[DFT (r2SCAN)] diamond cubic Si (Fd-3m), interstitial Au, net spin 1 μB at charge 0 and 0 μB at charge -1, in a metastable form at charge 0 (remark: one charge is never the lowest (negative U)): ΔQ in the one-dimensional configuration coordinate diagram (0/-1) = 36.28 amu^½ Å, largest single-atom relaxation between charge states 0 and -1 = 2.44 Å
[DFT (r2SCAN)] gallium nitride (GaN), copper on the gallium site (CuGa), total spin moment of 2 μB in the 0 charge state and 1 μB in the -1 charge state: ΔQ in the one-dimensional configuration coordinate diagram (0/-1) = 1.16 amu^½ Å, largest single-atom relaxation between charge states 0 and -1 = 0.08 Å
[HISS] 4H-silicon carbide (P6_3mc, no. 186), gold on the silicon site (AuSi), at a hexagonal (h) Si lattice site, total spin moment 3 μB in the 0 charge state and 2 μB in the -1 charge state: ΔQ in the one-dimensional configuration coordinate diagram (0/-1) = 1.10 amu^½ Å, largest single-atom relaxation between charge states 0 and -1 = 0.06 Å
[DFT (r2SCAN)] baddeleyite-type hafnium oxide, iridium on the hafnium site (IrHf), net spin moment: 1 μB for charge -4, 0 μB for charge -5, metastable defect configuration for charge -5 (remark: one charge is never the lowest (negative U); an unsure charge correction): ΔQ in the one-dimensional configuration coordinate diagram (-4/-5) = 4.51 amu^½ Å, largest single-atom relaxation between charge states -4 and -5 = 0.26 Å
[DD-r²SCAN] β-Si3N4 (P63/m), Mg on Si's site next to a vacancy of N, on the N site with 3 Si neighbours at a mean 1.73 Å, net spin 0 μB at charge +1 and 1 μB at charge 0 (remark: one charge is never the lowest (negative U)): ΔQ in the one-dimensional configuration coordinate diagram (+1/0) = 3.69 amu^½ Å, largest single-atom relaxation between charge states +1 and 0 = 0.52 Å
[HISS] alpha-quartz silica, bromine on the oxygen site (BrO), total spin moment of 0 μB in the +1 charge state and 1 μB in the 0 charge state: ΔQ in the one-dimensional configuration coordinate diagram (+1/0) = 5.29 amu^½ Å, largest single-atom relaxation between charge states +1 and 0 = 0.89 Å
[hybrid DFT (HSE06)] O vacancy near the SiO2/GaN interface, polar faces of GaN, 3.6 Å inside the a-SiO2 layer, measured from interface 1 with the Ga-face (0001) of GaN, site bonded to 2 Si atoms (remark: one site in one model; a nearby site is lower; a lower state of another sort isn't counted; not converged with the cell's size; this method missed its lab check; includes rebonding): ΔQ = (Σ mi ΔR_i²)^½ between charge states +2 and 0 = 20.4 amu^½ Å
[HISS] monoclinic gallium oxide, nickel on the gallium site (NiGa), Ga site type: 6 × O at mean 2.00 Å, spin polarization 0 μB at q = +1 and 1 μB at q = 0: ΔQ in the one-dimensional configuration coordinate diagram (+1/0) = 1.94 amu^½ Å, largest single-atom relaxation between charge states +1 and 0 = 0.20 Å
[hybrid DFT (HSE06)] interstitial H near the interface of Al2O3 on As-terminated In0.5Ga0.5As(001), 1.6 Å into the In0.5Ga0.5As from interface 2, the lower As-terminated (001) face of In0.5Ga0.5As against Al2O3, bonded to 1 As at charge +1, bonded to 1 As at charge -1 (remark: one site in one model; one charge is only metastable; not converged with the cell's size; this method missed its lab check; includes rebonding): ΔQ = (Σ mi ΔR_i²)^½ between charge states +1 and -1 = 15.8 amu^½ Å
[hybrid DFT (HSE06)] an N dangling bond (backed by three Ga) near the interface of Si3N4 on the polar faces of GaN, 1.0 Å into the GaN from interface 2, the N face, (000-1), of GaN against Si3N4 (remark: one site in one model; a metastable level; the defect moves or rebonds away from this site; a nearby site is lower; a lower state of another sort isn't counted; this method failed its lab check on Si and SiC; includes rebonding): ΔQ = (Σ mi ΔR_i²)^½ between charge states +1 and 0 = 6.6 amu^½ Å
[DFT (r2SCAN)] sinoite (disilicon dinitride oxide), oxygen vacancy (VO), total spin moment of 0 μB in the 0 charge state and 1 μB in the -1 charge state: ΔQ in the one-dimensional configuration coordinate diagram (0/-1) = 1.40 amu^½ Å, largest single-atom relaxation between charge states 0 and -1 = 0.17 Å
[hybrid DFT (HSE06)] sapphire (alumina), iridium interstitial (Ir(i)), total spin moment of 0 μB in the -1 charge state and 1 μB in the -2 charge state (remark: the same atoms are lower as another defect): ΔQ in the one-dimensional configuration coordinate diagram (-1/-2) = 9.03 amu^½ Å, largest single-atom relaxation between charge states -1 and -2 = 1.22 Å
[hybrid DFT (HSE06)] InGaZnO4 (P2/m), vacancy of In, with its cations ordered, on the In site with 6 O neighbours at a mean 2.19 Å, net spin 1 μB at charge 0 and 2 μB at charge -1, in a metastable form at charge 0 (remark: may be a broken-symmetry spin state; one charge is never the lowest (negative U)): ΔQ in the one-dimensional configuration coordinate diagram (0/-1) = 3.36 amu^½ Å, largest single-atom relaxation between charge states 0 and -1 = 0.21 Å
[hybrid DFT (HSE06)] monoclinic zirconia (P2_1/c, no. 14), aluminum on the zirconium site (AlZr), total spin moment of 1 μB in the 0 charge state and 0 μB in the -1 charge state (remark: the same atoms are lower as another defect): ΔQ in the one-dimensional configuration coordinate diagram (0/-1) = 2.79 amu^½ Å, largest single-atom relaxation between charge states 0 and -1 = 0.25 Å
[hybrid DFT (HSE06)] interstitial H near the interface of nitrided SiO2 on 4H-SiC(11-20), 3.8 Å from interface 2 in a-SiO2, bonded to 1 N for q = +1 and to 1 Si for q = -1 (remark: one site in one model; one charge is only metastable; its depth differs with its charge; this method missed its lab check; includes rebonding): ΔQ = (Σ mi ΔR_i²)^½ between charge states +1 and 0 = 5.6 amu^½ Å
[hybrid DFT (HSE06)] bixbyite indium oxide (Ia-3, no. 206), sulfur on the oxygen site (SO), total spin moment of 0 μB in the +6 charge state and 1 μB in the +5 charge state (remark: it has rearranged away from the named sites; the same atoms are lower as another defect; one charge is never the lowest (negative U); an unsure charge correction): ΔQ in the one-dimensional configuration coordinate diagram (+6/+5) = 7.24 amu^½ Å, largest single-atom relaxation between charge states +6 and +5 = 1.01 Å
[DD-r²SCAN] aluminum nitride (AlN), nitrogen vacancy (VN), total spin moment of 0 μB in the +3 charge state and 1 μB in the +2 charge state: ΔQ in the one-dimensional configuration coordinate diagram (+3/+2) = 2.41 amu^½ Å, largest single-atom relaxation between charge states +3 and +2 = 0.24 Å
[hybrid DFT (HSE06)] O-vacancy defect near the interface of an amorphous Al2O3 film on amorphous InGaZnO4, site in the amorphous InGaZnO4 film, 1.5 Å off interface 1, bonds to 1 gallium and 2 indium (remark: one site in one model; one charge is only metastable; the glass itself may hold the carrier; a nearby site is lower; a lower state of another sort isn't counted; the carrier is trapped on other atoms nearby; a lower structure may be missing; this method missed its lab check; includes rebonding): ΔQ = (Σ mi ΔR_i²)^½ between charge states +2 and 0 = 17.9 amu^½ Å
[DFT (r2SCAN)] zinc-blende SiGe, vanadium interstitial, ordered-alloy cell, spin magnetization 2 μB with defect charge +1 and 1 μB with defect charge 0, defect charge +1 taken in a metastable atomic arrangement (remark: the spin is unsure): ΔQ in the one-dimensional configuration coordinate diagram (+1/0) = 1.53 amu^½ Å, largest single-atom relaxation between charge states +1 and 0 = 0.08 Å
[HISS] HZO (HfZrO4) (Pc, no. 7), cobalt on the hafnium site (CoHf), total spin moment of 5 μB in the 0 charge state and 4 μB in the -1 charge state (remark: the same atoms are lower as another defect): ΔQ in the one-dimensional configuration coordinate diagram (0/-1) = 3.19 amu^½ Å, largest single-atom relaxation between charge states 0 and -1 = 0.25 Å